First-principles data

rev-vdW-DF2 gives Sn substituting for Ga (site 1 of 3) in La2Pt3InGa4 [C222] (1 in 12) (remark: doubtful: it includes the strain energy of another functional's geometry) a substitution energy of 0.60 eV. LDA gives a Hg-for-Zn substitution in Ga2ZnTi5 [C2/m, no. 12] (1 in 4) a density of states N(E) averaged over approximately E_F ± 0.4 eV of 1.006 states/eV per atom.